First-principles data

Compound	System	Functional	Remark	E(q) − [E(q+1) + E(q−1)]/2 (positive means charge state q is never stable) [eV]
amorphous In-Ga-Zn oxide (In:Ga:Zn = 4:1:1)	O vacancy holding one H (charge 0; as H on metal; the missing O was bonded to 3 In; nearest metals Ga at 2.0 Å, In at 2.3 Å, In at 2.3 Å, In at 2.6 Å and In at 3.7 Å)	HSE06	not checked against measurements; a learned potential made the glass; the structure isn't a minimum in HSE06; a separate and much higher structure than the next lower charge's; it may ionize in a larger cell	2.55